Computed values

[r2SCAN with half a core hole] amorphous oxide of In and Ga in the atomic ratio 3:1, O atom (neighbours In at 2.13 Å (which has 6 O), In at 2.21 Å (6 O), In at 2.31 Å (6 O), In at 2.64 Å (7 O)), pristine structure from quench run 8, 1 eV line broadening, absolute energy scale set by the measured peak of ZnO (remark: not checked against measurements; a learned potential made the glass): peak cross-section of the O K-edge absorption (1st of 2 peaks) = 1.22 Mb, peak cross-section of the O K-edge absorption (2nd of 2 peaks) = 0.96 Mb
[r2SCAN with a full core hole] amorphous oxide of In and Ga in the atomic ratio 1:2, O atom (neighbours Ga at 1.86 Å (which has 4 O), Ga at 1.96 Å (5 O), Ga at 2.17 Å (5 O), In at 2.28 Å (7 O)), pristine structure from quench run 1, 1 eV line broadening, absolute energy scale set by the measured peak of ZnO (remark: not checked against measurements; a learned potential made the glass): peak cross-section of the O K-edge absorption (1st of 4 peaks) = 1.06 Mb, peak cross-section of the O K-edge absorption (2nd of 4 peaks) = 1.03 Mb, peak cross-section of the O K-edge absorption (3rd of 4 peaks) = 0.79 Mb, peak cross-section of the O K-edge absorption (4th of 4 peaks) = 0.47 Mb
[LAK with a full core hole on r2SCAN geometries] amorphous multicomponent oxide with In, Ga and Zn cations in a mole ratio of 3:2:1, O atom (neighbours Ga at 1.84 Å (which has 4 O), In at 2.04 Å (6 O), In at 2.28 Å (6 O)), pristine structure from quench run 1, 1 eV line broadening, absolute energy scale set by the measured peak of ZnO (remark: not checked against measurements; a learned potential made the glass): peak cross-section of the O K-edge absorption (1st of 2 peaks) = 0.92 Mb, peak cross-section of the O K-edge absorption (2nd of 2 peaks) = 0.86 Mb
[LAK with a full core hole on r2SCAN geometries] amorphous In-Zn oxide (In:Zn = 2:1), O atom (of a hydroxyl; neighbours In at 2.08 Å (which has 5 O), In at 2.10 Å (5 O); H at 0.997 Å; 1.0 Å from the defect) at interstitial H (charge +1; as a hydroxyl; nearest metals Zn at 2.5 Å, In at 2.6 Å, In at 2.7 Å, In at 3.1 Å and Zn at 3.1 Å), 1 eV broadening, energy scale calibrated to ZnO's measured peak (remark: not checked against measurements; a learned potential made the glass; includes a lasting rearrangement of the glass): peak cross-section of the O K-edge absorption (1st of 2 peaks) = 0.58 Mb, peak cross-section of the O K-edge absorption (2nd of 2 peaks) = 1.24 Mb
[r2SCAN with half a core hole] amorphous In-Zn oxide (In:Zn = 1:2), O atom (neighbours Zn at 1.96 Å (which has 4 O), Zn at 1.97 Å (4 O), Zn at 1.99 Å (4 O), Zn at 2.04 Å (4 O)), defect-free, quenched sample 2, rearranged to a lower form, 1 eV broadening, energy scale calibrated to ZnO's measured peak (remark: not checked against measurements; a learned potential made the glass): peak cross-section of the O K-edge absorption (1st of 2 peaks) = 1.23 Mb, peak cross-section of the O K-edge absorption (2nd of 2 peaks) = 0.73 Mb
[r2SCAN with half a core hole] amorphous oxide of Ga and Zn in the atomic ratio 1:1, O atom (neighbours Ga at 1.82 Å (which has 4 O), Ga at 1.83 Å (4 O), Zn at 1.93 Å (4 O)), pristine structure from quench run 5, 1 eV line broadening, absolute energy scale set by the measured peak of ZnO (remark: not checked against measurements; a learned potential made the glass): peak cross-section of the O K-edge absorption (1st of 2 peaks) = 1.13 Mb, peak cross-section of the O K-edge absorption (2nd of 2 peaks) = 1.48 Mb
[r2SCAN with half a core hole] a-InGaZnO₄ (cooling rate 270 K/ps), O atom (of a hydroxyl; neighbours Ga at 1.92 Å (which has 4 O), Zn at 2.17 Å (4 O), In at 2.19 Å (6 O); H at 0.989 Å; 0.99 Å from the defect) at interstitial H (charge +1; as a hydroxyl; nearest metals Ga at 2.4 Å, Zn at 2.6 Å, Ga at 2.6 Å, In at 2.7 Å and In at 2.7 Å), 1 eV broadening, energies calibrated against the measured ZnO peak (remark: not checked against measurements; a learned potential made the glass): peak cross-section of the O K-edge absorption (1st of 3 peaks) = 0.96 Mb, peak cross-section of the O K-edge absorption (2nd of 3 peaks) = 1.18 Mb, peak cross-section of the O K-edge absorption (3rd of 3 peaks) = 0.61 Mb
[LAK with a full core hole on r2SCAN geometries] amorphous Ga₂O₃, O atom (neighbours Ga at 1.80 Å (which has 4 O), Ga at 1.87 Å (4 O), Ga at 2.13 Å (6 O)), pristine structure from quench run 8, 1 eV line broadening, absolute energy scale set by the measured peak of ZnO (remark: not checked against measurements; a learned potential made the glass): peak cross-section of the O K-edge absorption (1st of 2 peaks) = 0.83 Mb, peak cross-section of the O K-edge absorption (2nd of 2 peaks) = 0.97 Mb
[r2SCAN with a full core hole] amorphous In-Ga oxide (In:Ga = 1:5), O atom (neighbours Ga at 1.86 Å (which has 4 O), Ga at 2.03 Å (5 O), Ga at 2.13 Å (5 O), Ga at 2.17 Å (5 O)), defect-free, quenched sample 1, 1 eV broadening, energy scale calibrated to ZnO's measured peak (remark: not checked against measurements; a learned potential made the glass): peak cross-section of the O K-edge absorption (1st of 4 peaks) = 1.38 Mb, peak cross-section of the O K-edge absorption (2nd of 4 peaks) = 0.88 Mb, peak cross-section of the O K-edge absorption (3rd of 4 peaks) = 0.70 Mb, peak cross-section of the O K-edge absorption (4th of 4 peaks) = 0.41 Mb
[r2SCAN with a full core hole] amorphous In-Ga-Zn oxide (In:Ga:Zn = 3:1:2), O atom (neighbours Zn at 2.02 Å (which has 4 O), In at 2.10 Å (5 O), In at 2.17 Å (5 O), Zn at 2.39 Å (5 O)), defect-free, quenched sample 5, 1 eV broadening, energy scale calibrated to ZnO's measured peak (remark: not checked against measurements; a learned potential made the glass): peak cross-section of the O K-edge absorption (1st of 2 peaks) = 0.74 Mb, peak cross-section of the O K-edge absorption (2nd of 2 peaks) = 0.83 Mb
[LAK with a full core hole on r2SCAN geometries] amorphous multicomponent oxide with In, Ga and Zn cations in a mole ratio of 1:1:2, O atom (of a hydroxyl; neighbours Zn at 1.98 Å (which has 5 O), Zn at 2.05 Å (4 O), In at 2.33 Å (6 O); H at 1.002 Å; 1.0 Å from the defect) at interstitial H (charge +1; as a hydroxyl; nearest metals Zn at 2.2 Å, Zn at 2.4 Å, Zn at 2.5 Å, Ga at 2.5 Å and In at 2.7 Å), 1 eV broadening, energies calibrated against the measured ZnO peak (remark: not checked against measurements; a learned potential made the glass): peak cross-section of the O K-edge absorption (1st of 2 peaks) = 1.04 Mb, peak cross-section of the O K-edge absorption (2nd of 2 peaks) = 1.28 Mb
[r2SCAN with half a core hole] amorphous oxide of Ga and Zn in the atomic ratio 5:1, O atom (neighbours Ga at 1.82 Å (which has 4 O), Ga at 1.91 Å (4 O), Ga at 2.06 Å (6 O); 2.67 Å from the defect) at an O vacancy (charge 0; the missing O was bonded to 3 Ga; nearest metals Ga at 1.6 Å, Ga at 1.6 Å, Ga at 2.3 Å, Ga at 3.3 Å and Ga at 3.7 Å), 1 eV broadening, energies calibrated against the measured ZnO peak (remark: not checked against measurements; a learned potential made the glass): peak cross-section of the O K-edge absorption (1st of 3 peaks) = 0.72 Mb, peak cross-section of the O K-edge absorption (2nd of 3 peaks) = 1.50 Mb, peak cross-section of the O K-edge absorption (3rd of 3 peaks) = 0.83 Mb
[r2SCAN with a full core hole] amorphous In-Ga-Zn oxide (In:Ga:Zn = 1:3:6), O atom (of a hydroxyl; neighbours Ga at 1.86 Å (which has 4 O), Zn at 1.97 Å (4 O); H at 1.018 Å; 1.02 Å from the defect) at interstitial H (charge +1; as a hydroxyl; nearest metals Ga at 2.2 Å, Zn at 2.3 Å, Zn at 2.3 Å, Zn at 2.7 Å and Zn at 2.8 Å), 1 eV broadening, energy scale calibrated to ZnO's measured peak (remark: not checked against measurements; a learned potential made the glass; includes a lasting rearrangement of the glass): peak cross-section of the O K-edge absorption (the only peak) = 1.39 Mb
[r2SCAN with half a core hole] amorphous Ga-Zn oxide (Ga:Zn = 2:1), O atom (neighbours Zn at 1.81 Å (which has 4 O), Zn at 1.84 Å (4 O), Zn at 1.91 Å (5 O)), defect-free, quenched sample 2, 1 eV broadening, energy scale calibrated to ZnO's measured peak (remark: not checked against measurements; a learned potential made the glass): peak cross-section of the O K-edge absorption (1st of 4 peaks) = 0.83 Mb, peak cross-section of the O K-edge absorption (2nd of 4 peaks) = 0.82 Mb, peak cross-section of the O K-edge absorption (3rd of 4 peaks) = 0.77 Mb, peak cross-section of the O K-edge absorption (4th of 4 peaks) = 0.69 Mb
[r2SCAN with half a core hole] amorphous multicomponent oxide with In, Ga and Zn cations in a mole ratio of 2:3:1, O atom (neighbours Ga at 1.82 Å (which has 4 O), Zn at 1.94 Å (4 O), In at 2.13 Å (5 O)), pristine structure from quench run 5, 1 eV line broadening, absolute energy scale set by the measured peak of ZnO (remark: not checked against measurements; a learned potential made the glass): peak cross-section of the O K-edge absorption (1st of 2 peaks) = 0.81 Mb, peak cross-section of the O K-edge absorption (2nd of 2 peaks) = 1.04 Mb
[r2SCAN with a full core hole] amorphous oxide of Ga and Zn in the atomic ratio 1:5, O atom (neighbours Ga at 1.89 Å (which has 4 O), Zn at 1.92 Å (3 O), Zn at 2.06 Å (4 O), Zn at 2.29 Å (4 O); 2.72 Å from the defect) at an O vacancy (charge +2; the missing O was bonded to 1 Ga and 3 Zn; nearest metals Zn at 2.0 Å, Zn at 2.4 Å, Zn at 2.6 Å, Ga at 2.6 Å and Zn at 3.0 Å), 1 eV broadening, energies calibrated against the measured ZnO peak (remark: not checked against measurements; a learned potential made the glass): peak cross-section of the O K-edge absorption (1st of 3 peaks) = 1.27 Mb, peak cross-section of the O K-edge absorption (2nd of 3 peaks) = 0.86 Mb, peak cross-section of the O K-edge absorption (3rd of 3 peaks) = 0.50 Mb